Crystal	Symmetry	Case	Theory	Remark	Result
ZnO	No. 216	+3.38% shear strain between [001] and [110]	DFT (PBEsol)	-	strain energy per atom 2.692 meV per atom; τ 2.159 GPa
PtPdSi	No. 216	-	DFT (PBEsol)	without LO-TO splitting	highest-frequency Γ mode without LO–TO splitting 334 1/cm
La₂SH₄	No. 166	-	DFT (r2SCAN)	-	mh* (harmonic average over directions) 0.367 m0
SnSi₆C	No. 111	+1.2% biaxial strain in the (001) plane	HSEsol	-	strain energy per atom 3.009 meV per atom; average in-plane stress (σxx + σyy)/2 (tensile > 0) 2.157 GPa